| Compound | Space group | Functional | Result |
|---|---|---|---|
| Ba3Sn9Bi2 | Immm | DFT (r2SCAN) | density of states at the Fermi level with spin-orbit coupling 0.43 per eV per atom |
| Cs4Mg3H10 | Cmce | DFT (r2SCAN) | VB1–VB2 splitting 0.00 eV |